## MgCu2 (Fd-3m)
PBEsol results
N(E) within ~0.2 eV of E_F: 0.411 states/eV per atom
Hill shear modulus: 49.19 GPa
VRH Young's modulus: 127.6 GPa
single-crystal elastic constant C11: 153.4 GPa
single-crystal elastic constant C12: 80.64 GPa
single-crystal elastic constant C44: 60.20 GPa
observed: shear modulus = 36 GPa (Voigt average from measured stiffnesses), C11 = 125 GPa, C12 = 71.7 GPa, C44 = 42.3 GPa